Calculated properties

4H-SiC(11$\bar{2}$0) with 3.7 Br per nm² adsorbed onto the initially bare surface, periodic surface cell, 1.07 nm² in area; r2SCAN+rVV10 (remark: from a provisional projection); bond-averaged Br-Si ICOHP for added Br atoms with Si coordination number 1 -6.64 eV; average covalent bond order ICOBI between Br and Si for newly added Br bonded to 1 Si 0.89
initially bare β-Si3N4(10-10), after replacing 2.3 N per nm² by 3 Br each, 1.32 nm² cell; r2SCAN+rVV10 (remark: a rebuilt layer, which a real surface needn't reach; from a provisional projection); bond-averaged Br-Si ICOHP for added Br atoms with Si coordination number 1 -6.96 eV; average covalent bond order ICOBI between Br and Si for newly added Br bonded to 1 Si 0.91